First-principles data

| Compound | System | Theory | Remark | Result |
|---|---|---|---|---|
| reaction Si2Cl6* → SiCl2SiCl3* + Cl* on Si-terminated PtSi(011) (axes b < a < c) precovered with 3.8 CH2CHCH2 per nm² | slab area 1.58 × 10⁻¹⁴ cm² per cell | harmonic transition-state theory on rev-vdW-DF2 | this method missed its lab check on clean surfaces' barriers; the barrier may be too high, as the path starts above the reactants' lowest state; the barrier may be too low, as DFT didn't follow the whole path; may be too fast, as any rise to the separated fragments isn't counted | base-10 logarithm of the forward reaction rate constant in s⁻¹ at 200 °C 0.4; base-10 logarithm of the forward reaction rate constant in s⁻¹ at 300 °C 2.6; base-10 logarithm of the forward reaction rate constant in s⁻¹ at 400 °C 4.2; log10 of the reactive sticking coefficient at 300 °C, neglecting site blocking by the layer -9.5 |
| amorphous oxide with a metal composition of In:Ga:Zn = 1:4:1 | O atom (bonded to 2 Ga and 2 Zn; 3.05 Å from the defect) at an O vacancy (charge 0; the missing O was bonded to 1 In, 1 Ga and 2 Zn; nearest metals Zn at 1.7 Å, In at 1.7 Å, Zn at 1.8 Å, Ga at 2.4 Å and Ga at 3.6 Å) | DFT-r2SCAN | such values missed their lab check; a learned potential made the glass | C_Q(¹⁷O) 5.13 MHz; asymmetry η_Q of the quadrupole coupling tensor 0.38 |
| interstitial H near the interface of orthorhombic HfO2(100) on amorphous Al2O3 | 6.3 Å into the orthorhombic HfO2 from interface 2, bonded to 1 O at charge +1, bonded to 2 Hf at charge -1 | TASK | one site in one model; the H stays a proton, with its electrons on the stack's own atoms; its depth differs with its charge; the same calculation in HSE06 missed its lab check | spacing of the (q/q−1) and (q+1/q) charge transition levels, U_eff = ε(q/q−1) − ε(q+1/q), at q = 0 -3.66 eV |
| bare, unpassivated (111) Cu2O | reacted HBr (split into Br (on Cu) and H (on O)), θ = 0.81 nm⁻² | r²SCAN on r²SCAN+rVV10 geometries | another termination may be more stable; the surface is metastable, as it has a lower form; includes a rearrangement of the slab; other products may be lower | ΔVL on adsorption with respect to the adsorbate-free substrate 0.08 eV |